Calculated properties

Task: estimate the DFT-r2SCAN result for CaS3Sn2 in I4/mmm, tetragonal.
Answer: volume per atom 24.2 Å3/atom

Q: What does PET-OMat-S (machine-learned potential) give for Cu2In2SSe3 in C2, monoclinic?
A: The volume per atom is 24.4 Å3/atom.

Q: What does DFT-r2SCAN give for Au2Pd3Pt in P4/mmm, tetragonal?
A: The volume per atom is 15.8 Å3/atom.

Task: estimate the DFT-PBEsol result for Br3ClCs2I2Ta in Fmm2, orthorhombic.
Answer: volume per atom 35.8 Å3/atom

Q: What does DFT-PBEsol give for SnV8 in I4/mmm, tetragonal?
A: The volume per atom is 13.9 Å3/atom.

Q: What does MACE-MPA-0 (machine-learned potential) give for AgAu3La6 in Amm2, orthorhombic?
A: The volume per atom is 29.2 Å3/atom.

Q: What does DFT-PBEsol give for Co2Ge2Y in I4/mmm, tetragonal?
A: The volume per atom is 15.2 Å3/atom.

Task: estimate the r²SCAN+rVV10 result for BrI5Ir2 in Cm, monoclinic.
Answer: volume per atom 31.8 Å3/atom

Task: estimate the DFT (LDA) result for BaSbO3 in C2/m.
Answer: volume per atom 15.0 Å3/atom

Task: estimate the r²SCAN+rVV10 result for Ag3RuSc4 in P4/mmm, tetragonal.
Answer: volume per atom 18.7 Å3/atom

Task: estimate the r²SCAN+SOC result for Pt2Ru in I4/mmm, tetragonal.
Answer: volume per atom 14.7 Å3/atom

Q: What does rVV10 give for NpNi2Ge2 in I4/mmm (remark: not the ground state)?
A: The volume per atom is 16.7 Å3/atom.

Q: What does PET-OMat-S+D3(BJ) (machine-learned potential) give for Al3As3GaInSb2 in C222, orthorhombic?
A: The volume per atom is 26.4 Å3/atom.

Q: What does PET-OMat-S (machine-learned potential) give for Ga2Ge2Y3 in C2/m, monoclinic?
A: The volume per atom is 22.4 Å3/atom.

Q: What does DFT-PBEsol give for Al4BInP6 in Cm, monoclinic?
A: The volume per atom is 19.6 Å3/atom.

Q: What does r²SCAN+D3(BJ)-ATM give for B3N2P in I-4m2, tetragonal?
A: The volume per atom is 7.6 Å3/atom.

Q: What does DFT-HSE06 give for Fe6In2PbSn3 in Imm2, orthorhombic (remark: not the ground state)?
A: The volume per atom is 19.7 Å3/atom.

Q: What does DFT-r2SCAN give for BaSrLaTaO6 in Cm?
A: The volume per atom is 15.7 Å3/atom.

Q: What does WC give for AuCu2Y3 in P4/mmm, tetragonal?
A: The volume per atom is 20.7 Å3/atom.

Q: What does DFT-HSE06 give for Al2BaIn2SrTe8 in P422, tetragonal?
A: The volume per atom is 36.7 Å3/atom.

Q: What does DFT-r2SCAN give for Ag2BaBi2 in P4/nmm, tetragonal?
A: The volume per atom is 29.4 Å3/atom.

Task: estimate the DFT-r2SCAN result for Cr3Si-type AlNb3.
Answer: volume per atom 17.4 Å3/atom

Task: estimate the r²SCAN+D3(BJ) result for Mo2S6Te2WZr in Cm, monoclinic.
Answer: volume per atom 20.8 Å3/atom

Q: What does DFT-PBEsol give for AlGaTi in I41/amd, tetragonal?
A: The volume per atom is 15.4 Å3/atom.